{"compound": "rhombohedral ordered Cd0.25Hg0.5Zn0.25Te", "space_group": "R3m", "method": "DFT (PBEsol)", "shear modulus (Hill average) [GPa]": 15.39, "Young's modulus (Hill average) [GPa]": 41.27, "elastic constant C11 [GPa]": 66.65, "elastic constant C12 [GPa]": 32.56, "elastic constant C13 [GPa]": 28.90, "elastic constant C33 [GPa]": 74.16}
{"compound": "orthorhombic Al3Fe3PtRu2Ti3", "space_group": "Imm2", "method": "PET-OMat-S (machine-learned potential)", "shear modulus (Hill average) [GPa]": 103.8, "Young's modulus (Hill average) [GPa]": 263.4, "highest zone-centre vibration of the computed cell [cm⁻¹]": 358.7, "energy of mixing from TiRuFeAl and TiPtFeAl in the F-43m structure [meV/atom]": -57.74, "Poisson's ratio (Hill average)": 0.269, "longitudinal speed of sound in a polycrystal [km/s]": 6.336}
{"compound": "tetragonal C6Mo5Zr", "space_group": "P4/mmm", "method": "PET-MAD-S 1.6 (machine-learned potential)", "shear modulus (Hill average) [GPa]": 123.3, "Young's modulus (Hill average) [GPa]": 324.1, "elastic constant C11 [GPa]": 418.6, "elastic constant C12 [GPa]": 291.8, "elastic constant C13 [GPa]": 154.6, "elastic constant C33 [GPa]": 577.5}
{"compound": "MgHg2ZnTe4", "space_group": "R3m", "method": "MACE-MPA-0 (machine-learned potential)", "shear modulus (Hill average) [GPa]": 14.57, "Young's modulus (Hill average) [GPa]": 38.46, "elastic constant C11 [GPa]": 58.72, "elastic constant C12 [GPa]": 26.34, "elastic constant C13 [GPa]": 20.84, "elastic constant C33 [GPa]": 66.61}
{"compound": "monoclinic ordered K0.5Rb1.5TlI3", "space_group": "C2", "method": "PET-MAD-S 1.6 (machine-learned potential)", "shear modulus (Hill average) [GPa]": 5.94, "Young's modulus (Hill average) [GPa]": 15.24, "highest zone-centre vibration of the computed cell [cm⁻¹]": 103.9, "energy of mixing from K2TlI3 and Rb2TlI3 in the Immm structure [meV/atom]": 1.214, "Poisson's ratio (Hill average)": 0.283, "longitudinal speed of sound in a polycrystal [km/s]": 2.137}
{"compound": "tetragonal CuMg2Pt", "space_group": "P4/mmm", "method": "hybrid DFT (HSE06)", "shear modulus (Hill average) [GPa]": 33.36, "Young's modulus (Hill average) [GPa]": 89.86, "Poisson's ratio (Hill average)": 0.347, "longitudinal speed of sound in a polycrystal [km/s]": 4.168, "transverse speed of sound in a polycrystal [km/s]": 2.019, "elastic Debye temperature [K]": 270.4}
{"compound": "orthorhombic AlHg2KS4", "space_group": "I222", "method": "PET-MAD-S 1.6 (machine-learned potential)", "shear modulus (Hill average) [GPa]": 13.32, "Young's modulus (Hill average) [GPa]": 34.06, "Poisson's ratio (Hill average)": 0.279, "longitudinal speed of sound in a polycrystal [km/s]": 3.027, "transverse speed of sound in a polycrystal [km/s]": 1.677, "elastic Debye temperature [K]": 187.5}
{"compound": "monoclinic Si2TaZr", "space_group": "P2_1/m", "method": "PET-OMat-S (machine-learned potential)", "shear modulus (Hill average) [GPa]": 98.98, "Young's modulus (Hill average) [GPa]": 248.0, "Poisson's ratio (Hill average)": 0.253, "longitudinal speed of sound in a polycrystal [km/s]": 6.009, "transverse speed of sound in a polycrystal [km/s]": 3.456, "elastic Debye temperature [K]": 449.3}
{"compound": "SrGa2O4", "space_group": "P21/m", "method": "DFT (r2SCAN)", "shear modulus (Hill average) [GPa]": 69.10, "Young's modulus (Hill average) [GPa]": 178.2, "Poisson's ratio (Hill average)": 0.290, "longitudinal speed of sound in a polycrystal [km/s]": 6.401, "transverse speed of sound in a polycrystal [km/s]": 3.482}
{"compound": "Ti2PtNiAl2", "space_group": "P-6m2", "method": "PET-OMat-S (machine-learned potential)", "shear modulus (Hill average) [GPa]": 45.55, "Young's modulus (Hill average) [GPa]": 123.8, "elastic constant C11 [GPa]": 264.2, "elastic constant C12 [GPa]": 121.3, "elastic constant C13 [GPa]": 100.5, "elastic constant C33 [GPa]": 174.9}
{"compound": "rhombohedral AuMg2Zn3", "space_group": "R-3m", "method": "MACE-MPA-0 (machine-learned potential)", "shear modulus (Hill average) [GPa]": 34.79, "Young's modulus (Hill average) [GPa]": 90.02, "elastic constant C11 [GPa]": 118.6, "elastic constant C12 [GPa]": 45.23, "elastic constant C13 [GPa]": 50.12, "elastic constant C33 [GPa]": 126.7}
{"compound": "tetragonal Ge2PbSn", "space_group": "P-4m2", "method": "PET-OMAD-S (machine-learned potential)", "shear modulus (Hill average) [GPa]": 17.23, "Young's modulus (Hill average) [GPa]": 45.67, "elastic constant C11 [GPa]": 72.17, "elastic constant C12 [GPa]": 23.01, "elastic constant C13 [GPa]": 35.77, "elastic constant C33 [GPa]": 58.72}
{"compound": "monoclinic GeO8Zr3", "space_group": "C2/m", "method": "PET-MAD-S 1.6 (machine-learned potential)", "shear modulus (Hill average) [GPa]": 107.0, "Young's modulus (Hill average) [GPa]": 275.1, "Poisson's ratio (Hill average)": 0.285, "longitudinal speed of sound in a polycrystal [km/s]": 8.035, "transverse speed of sound in a polycrystal [km/s]": 4.406, "elastic Debye temperature [K]": 640.5}
{"compound": "monoclinic GdLuO4", "space_group": "Cm", "method": "SevenNet-0 (machine-learned potential)", "shear modulus (Hill average) [GPa]": 45.70, "Young's modulus (Hill average) [GPa]": 122.6, "Poisson's ratio (Hill average)": 0.342, "longitudinal speed of sound in a polycrystal [km/s]": 4.717, "transverse speed of sound in a polycrystal [km/s]": 2.313, "elastic Debye temperature [K]": 330.3}
{"compound": "cubic CuPd7", "space_group": "Fm-3m", "method": "EAM (force field)", "shear modulus (Hill average) [GPa]": 50.75, "Young's modulus (Hill average) [GPa]": 139.7, "elastic constant C11 [GPa]": 226.4, "elastic constant C12 [GPa]": 169.5, "elastic constant C44 [GPa]": 74.75, "Poisson's ratio (Hill average)": 0.376}
{"compound": "cubic BaMoO6SrZn", "space_group": "F-43m", "method": "SevenNet-0 (machine-learned potential)", "shear modulus (Hill average) [GPa]": 44.17, "Young's modulus (Hill average) [GPa]": 118.2, "elastic constant C11 [GPa]": 164.2, "elastic constant C12 [GPa]": 100.4, "elastic constant C44 [GPa]": 54.91, "Poisson's ratio (Hill average)": 0.338}